Computed values

[PET-OMAD-S (machine-learned potential)] SnAg2 (Cmcm): volume = 19 A^3/atom
[r²SCAN] HfLaNO2 (Pmma), under 2.5 GPa: harmonic average of the effective mass of holes over crystal directions = 0.635 m0
[PET-MAD-S 1.6 (machine-learned potential)] Zn4SSeTe2 (I-42m): compression modulus = 55 GPa
[r²SCAN] ZnCdMgSe3 (P63mc), under 3 GPa: absorption edge at α = 10 μm⁻¹ = 3.327 eV, power reflection coefficient at 589 nm = 19.96 %, index of refraction n for 589 nm light = 2.606, extinction coefficient k at 589 nm = 0.148, index of refraction n for 193 nm light = 2.453, extinction coefficient k at 193 nm = 1.619
[r²SCAN-L] Ca2SiTe4 (P2/m) (remark: doubtful: it includes the strain energy of another functional's geometry): ΔE relative to the Cmmm configuration = 179.4 meV/atom
[GGA-PBEsol] InMoMg2O6 (R3), ε_biax = -1% in the (0001) plane: volume = 11 A^3/atom
[PET-OMat-S (machine-learned potential)] CaIn2Se4 (P-42m): elastic stiffness constant C44 = 1.72 GPa, VRH Poisson's ratio = 0.400
[HSE06+D3] Ga3AlTeSe3 (P3m1): calculated band gap = 1.5 eV
[MACE-MPA-0 (machine-learned potential)] MgSnS2 (P4/mmm): ΔE relative to the Pmmm configuration = 67.90 meV/atom
[rMS-RPBEl] post-perovskite Fe2O3 (Cmcm), -2.4% biaxial strain in the (001) plane: net spin moment = 1.9 μ_B/atom [observed: unstrained Fe2O3 (γ): saturation moment per atom = 0.46 μB (0 K)]
[HSE06] Ga3Pd2RhY3 (P-62m): DOS near EF (about ±0.2 eV) = 0.566 states/eV per atom
[HSE06] MoCrN2 (P4/mmm), under 6 GPa (remark: doubtful: the run may have ended in a false, metastable or unconverged electronic or spin state): net spin moment = 0.3 μ_B/atom
[r²SCAN+D3(BJ)] thiourea (thiocarbamide) (Pnma), under 2 GPa: calculated minimum direct band gap = 3.562 eV
[HSE06] Fe7Mn (Fm-3m): calculated band gap = 0.0 eV
[HSE06] KFeO3 (Pm-3m), spins 120° spiral: DOS near EF (about ±0.4 eV) = 0.298 states/eV per atom, max. atomic spin moment ms = 3.063 μB
[HISS] Ga3Cu2NiZrSc2 (Cm): DOS near EF (about ±0.4 eV) = 0.313 states/eV per atom
[GGA-PBEsol] MoVPt2Se8 (P2): net spin moment = 0.1 μ_B/atom
[r²SCAN+D3(BJ)] silicon monoarsenide (R3m), lattice parameters set to SiP values: mean nearest-neighbour (NN) spacing = 2.316 Å, mean As-site bond distance (CN = 3) = 2.316 Å
[SOGGA] tin(II) selenide (P21/m), ε_[100] = -2%, uniaxial: harmonic average of the effective mass of holes over crystal directions = 0.085 m0 [observed: unstrained SnSe (orthorhombic, distorted NaCl, Pnma): hole mass = 0.15 m_e]
[OFR2] Ga2NbZr3C2 (P-3m1), P-3m1-ordered, unlike-pair fraction 0%: calculated band gap = 0.0 eV
[HSE03] Co2Pt2Ni3 (C2/m), +2.4% uniaxial strain along [010], other dimensions held: calculated band gap = 0.0 eV
[PET-OMat-S (machine-learned potential)] AlSnCo2Ir2Hf2 (P-4m2): compression modulus = 179 GPa
[optPBE-vdW] NbScY2O7 (Cmcm): harmonic average of the effective mass of holes over crystal directions = 2.695 m0
[PET-OMAD-S (machine-learned potential)] ordered In1.25Al0.75NAs (R3m): volume = 19 A^3/atom